First-principles data

PBEsol gives orthorhombic Ba2CuO3 (010) in No. 71 (4.1 Å film) an average nearest-neighbor distance of 2.108 Å, a film thickness (nucleus to nucleus) of 3.058 Å and a min. internuclear distance of 1.860 Å.
PBEsol predicts that the (100) surface of B11 TiAg in P4/nmm (8.6 Å film) has an average nearest-neighbor distance of 2.732 Å, a film thickness (nucleus to nucleus) of 7.208 Å and a min. internuclear distance of 2.639 Å.
PBEsol gives orthorhombic Fe3Co (010) in No. 65 (5.9 Å film) an average nearest-neighbor distance of 2.398 Å, a film thickness (nucleus to nucleus) of 3.995 Å and a min. internuclear distance of 2.349 Å.
PBEsol gives the (001) surface of HfVO4 in P21 (14.9 Å film) an average nearest-neighbor distance of 1.959 Å, a film thickness (nucleus to nucleus) of 14.17 Å and a min. internuclear distance of 1.884 Å.
PBEsol gives orthorhombic Mg4ZnO5 (010) in No. 71 (6.3 Å film) an average nearest-neighbor distance of 2.096 Å, a film thickness (nucleus to nucleus) of 4.304 Å and a min. internuclear distance of 2.069 Å.
PBE gives orthorhombic Ba2AlSb (010) in No. 38 (10.5 Å film) an average nearest-neighbor distance of 3.162 Å, a film thickness (nucleus to nucleus) of 8.013 Å and a min. internuclear distance of 2.794 Å.
r2SCAN predicts that orthorhombic Sr3P4 (010) in No. 43 (12.9 Å film) has an average nearest-neighbor distance of 2.581 Å, a film thickness (nucleus to nucleus) of 11.41 Å and a min. internuclear distance of 2.219 Å.
PBEsol gives rutile vanadium dioxide (001) in No. 136 (7.0 Å film) an average nearest-neighbor distance of 1.820 Å, a film thickness (nucleus to nucleus) of 5.595 Å and a min. internuclear distance of 1.758 Å.
PBE gives the (10-10) facet of nickeline (nickel arsenide) (9.5 Å film) an average nearest-neighbor distance of 2.397 Å, a film thickness (nucleus to nucleus) of 8.103 Å and a min. internuclear distance of 2.380 Å.
PBE predicts that monoclinic AgAlSSe (010) in No. 9 (4.2 Å film) has an average nearest-neighbor distance of 2.342 Å, a film thickness (nucleus to nucleus) of 3.452 Å and a min. internuclear distance of 2.226 Å.
PBE gives Nb2O5 in C2/m (remark: doubtful) an average nearest-neighbor distance of 1.864 Å, an a-axis length of 8.522 Å, a lattice parameter c of 5.774 Å and an angle β between the conventional lattice vectors a and c of 129.9 degrees.
PBEsol gives monoclinic Ti2SiGe (010) in No. 12 (7.3 Å film) an average nearest-neighbor distance of 2.613 Å, a film thickness (nucleus to nucleus) of 5.610 Å and a min. internuclear distance of 2.562 Å.